Zn4CdSeTe4 (space group R3m, #160) by r²SCAN+SOC -> electron effective mass m* 0.12 m₀
Lu2Ge2O7 (space group C2/m, #12) by r2SCAN -> electron effective mass m* 0.41 m₀
CdBeSSe (space group P3m1, #156) by PBEsol+D3(BJ) -> electron effective mass m* 0.15 m₀
SnTiHf2S8 (space group C2/m, #12), two-dimensional (2D) nanosheet, layer count 2 by HISS -> electron effective mass m* 0.37 m₀
CaMgTi2O6 (space group Pmn21) by r2SCAN (remark: doubtful) -> electron effective mass m* 1.10 m₀
Ga2Al3N5 (space group C2/m) by HSEsol (remark: doubtful) -> electron effective mass m* 0.35 m₀
Nb2BaO6 (space group Pbam, #55) by r²SCAN+D3(BJ)-ATM -> electron effective mass m* 1.07 m₀
half-Heusler PbPtHf by LDA -> electron effective mass m* 0.72 m₀
Hg2Cd3S4Se (space group I-4m2, #119) by r²SCAN+D3(BJ) -> electron effective mass m* 0.07 m₀
GaVO4 (space group P2/c) by r2SCAN -> electron effective mass m* 1.72 m₀
HgSbTeI (space group Cm, #8) by TASK -> electron effective mass m* 0.29 m₀
BSe (space group P-3m1, #164), two-dimensional (2D) nanosheet, 1 ML by r²SCAN+D4 (remark: doubtful) -> electron effective mass m* 0.30 m₀